Calculated properties

DFT (r2SCAN) gives SrCaPd2Ga (P2, monoclinic) (2 + 2 superlattice) a mean distance from Sr to its 15 nearest neighbours of 3.452 Å and a mean distance from Ca to its 15 nearest neighbours of 3.426 Å.
DFT (r2SCAN) gives BaSrCu2Si4 (Amm2) (1 + 1 superlattice) a mean distance from Sr to its 15 nearest neighbours of 3.306 Å.